When the (312) surface of InGa4Sb5 in I-4 is calculated with r2SCAN (remark: may be polar), the surface energy σ is 0.6 J/m^2. We ran r2SCAN on Ni<sub>2</sub>Zn<sub>3</sub>Si(111) surface in Fd-3m (without spin polarization) and found that its surface energy σ is 1.6 J/m^2. We ran r2SCAN on Ba<sub>2</sub>Pd<sub>3</sub>PtTl<sub>2</sub>In<sub>2</sub>(100) surface in Pm and found that its surface energy σ is 0.7 J/m^2. When La<sub>8</sub>PtUTa<sub>6</sub>O<sub>32</sub>(001) surface in P1 is calculated with r2SCAN, the surface energy σ is 1.1 J/m^2. When VMo<sub>2</sub>Si<sub>6</sub>(112) surface in Immm is calculated with r2SCAN, the surface energy σ is 2.5 J/m^2. We ran r²SCAN+U+rVV10 on Ti<sub>7</sub>F<sub>27</sub>(010) surface in P1 (remark: may be polar) and found that its surface energy σ is 0.3 J/m^2. When Li<sub>3</sub>VO<sub>4</sub>(100) surface in P-43m is calculated with r²SCAN+rVV10, the surface energy σ is 1.1 J/m^2. We ran r2SCAN on Mg<sub>5</sub>Zn<sub>14</sub>ScO(OH)<sub>20</sub>F<sub>19</sub>(110) surface in P1 and found that its surface energy σ is 0.7 J/m^2. When B<sub>4</sub>C(20-1) surface in Cm is calculated with r2SCAN (remark: may be polar), the surface energy σ is 2.9 J/m^2. When LaAlN<sub>2</sub>(01-11) surface in P3<sub>1</sub>21 is calculated with r²SCAN+rVV10 (remark: may be polar), the surface energy σ is 2.0 J/m^2. When Pd<sub>3</sub>Ga<sub>2</sub>Sn<sub>4</sub>(10-14) surface in P-3m1 is calculated with r2SCAN (remark: perhaps lowered by a distortion), the surface energy σ is 0.7 J/m^2. We ran r²SCAN+D4 on BPO<sub>4</sub>NH<sub>3</sub>(01-1) surface in P1 (remark: may be polar) and found that its surface energy σ is 0.9 J/m^2. We ran r²SCAN+rVV10 on Ti<sub>2</sub>VW(110) surface in Fm-3m and found that its surface energy σ is 2.5 J/m^2. When the (001) surface of ScTiNiSi2 in C2/m (no spin) is calculated with r2SCAN, the surface energy σ is 1.8 J/m^2. When AlTe<sub>3</sub>(510) surface in Ibam is calculated with r²SCAN+D4 (remark: perhaps lowered by a distortion), the surface energy σ is 0.1 J/m^2. When the (21-30) surface of Ba3Pt7Au8 in P-62m is calculated with r2SCAN, the surface energy σ is 1.2 J/m^2. When ZrMnGe(101) surface in Pnma is calculated with r2SCAN, the surface energy σ is 2.0 J/m^2. When TiVGe(111) surface in P4/nmm is calculated with r2SCAN, the surface energy σ is 2.0 J/m^2. When Ti<sub>2</sub>Fe<sub>2</sub>Os<sub>2</sub>AlSb(112) surface in P-4m2 (without spin polarization) is calculated with r2SCAN, the surface energy σ is 2.5 J/m^2. We ran r²SCAN+rVV10 on NiRhAl<sub>2</sub>(110) surface in P4/mmm (without spin polarization) and found that its surface energy σ is 2.0 J/m^2. We ran r²SCAN+rVV10 on La<sub>2</sub>Th(001) surface in I4/mmm and found that its surface energy σ is 0.8 J/m^2. When orthorhombic perovskite CaVO<sub>3</sub>(001) surface is calculated with r2SCAN, the surface energy σ is 1.1 J/m^2. We ran r2SCAN on CdPd<sub>7</sub>BrF<sub>15</sub>(101) surface in P1 (remark: may be polar) and found that its surface energy σ is 0.6 J/m^2. We ran r2SCAN on Ac<sub>3</sub>GeS<sub>2</sub>(110) surface in C2/c and found that its surface energy σ is 0.9 J/m^2.